First-principles data

Crystal; System; Method; Remark; Nuclear quadrupole coupling constant C_Q of ⁷¹Ga [MHz]
amorphous InGaZnO4 of low density (5.24 g/cm³); "Ga atom (bonded to 4 O; 3.78 Å from the defect) at interstitial H (charge +1; as a hydroxyl; nearest metals In at 2.6 Å, Zn at 2.7 Å, Zn at 2.7 Å, Zn at 2.7 Å and Ga at 3.3 Å)"; HSE06 on r2SCAN geometries; "such values missed their lab check; a learned potential made the glass"; 13.9